Calculated properties

According to HSEsol+SOC, a rhombohedral ordered In0.25Al0.75N(11-20) slab [R3m] (d_slab = 4.8 Å) has an electron affinity of 3.74 eV.
According to r²SCAN, substitutional sulfur on the tellurium site (S_Te) (site 1 of 2) in rhombohedral As3La8PtTe4 [R-3m] (1 of 8 replaced) has a substitution energy of -0.56 eV.
According to r²SCAN, a hexagonal Hf3In3Zr(0001) slab [P63/m] (d_slab = 12.5 Å) has a surface energy of 1.33 J/m2.
According to HISS+SOC, a 2D form of orthorhombic Cl2MoO2 [Pmc21] (1L) has a computed band gap of 3.74 eV.
According to r²SCAN+rVV10+SOC, orthorhombic AlAs2Ga3P2 [Amm2] has a computed widest gap near the Fermi level of 1.446 eV and a computed gap between filled and empty levels of 1.446 eV.
At the HSE12 level, a tetragonal IrNi2(001) slab [I4/mmm] (d_slab = 15.4 Å) (remark: doubtful: it includes the strain energy of another functional's geometry) shows a surface energy of 2.29 J/m2.
According to r²SCAN+D3(BJ)-ATM, a monoclinic Hg2Se3Te2Zn3(010) slab [Cm] (d_slab = 8.5 Å) has a computed band gap of 1.51 eV.
According to LDA, substitutional tin on the aluminum site (Sn_Al) in G-phase Al12Mn (1 of 24 replaced) has a density of states within about 0.4 eV of the Fermi level of 0.314 states/eV per atom.
At the r²SCAN+rVV10 level, Ge substituting for C (site 3 of 5) in Nb2Si3C5 [P3m1] (1 in 20) shows a substitution energy of 2.97 eV.
According to HSE06, a hexagonal Mg2PtSn(0001) slab [P63/mmc] (d_slab = 4.2 Å) has a work function of 2.54 eV.
According to HSE06, a neutral Ba vacancy in NaBaIrH6 [F-43m] (72-atom cell) (remark: doubtful: the run may have ended in a false, metastable or unconverged electronic or spin state) has a computed widest gap near the Fermi level of 2.421 eV, a computed gap between filled and empty levels of 1.572 eV and a largest spin moment on one atom of 0.162 μB.
According to HISS, a monoclinic CdHg2Se3(010) slab [Cc] (d_slab = 6.5 Å) has an electron affinity of 4.17 eV.
According to HSE06, substitutional manganese on the copper site (Mn_Cu) in tetragonal Al6CuIr [P4/mmm] (1 of 4 replaced) (remark: doubtful) has a net spin moment of the cell of 3.75 μB.
According to r²SCAN, substitutional arsenic on the nitrogen site (As_N) in cubic AtH4N [P-43m] (1 of 8 replaced) has a lattice constant a of 4.494 Å, a mean distance from the doped site to its 4 nearest neighbours of 1.505 Å and a change in volume per atom of 3.905 %.
At the PBEsol level, a monoclinic NNi2Ti6(100) slab [C2/m] (d_slab = 10.1 Å) shows a surface energy of 2.60 J/m2.
According to r²SCAN+rVV10, substitutional gold on the tantalum site (Au_Ta) in gamma′-Co3Ta (1 of 8 replaced) has a substitution energy of 1.82 eV.